Formula & Space group & System & Theory & d(Al–O) for the 5th nearest O atom [Å] & Spring constant along the line from aluminum to the 5th closest oxygen atom [eV/Å²] & Shortest Al–Zn interatomic distance [Å] & Al–Zn stretching force constant for the nearest Zn atom [eV/Å²] \\
\hline
IGZO & R3m, no. 160 & Al interstitial defect, ordered structure, +3 charge state & r²SCAN & 2.11 & -1.3 & 2.55 & 5.2 \\